Calculated properties

With r²SCAN, we obtain for rhombohedral Rh2ZnB (space group R3m) a shortest Rh–B distance of 2.10 angstrom and a shortest Rh–Zn distance of 2.64 angstrom.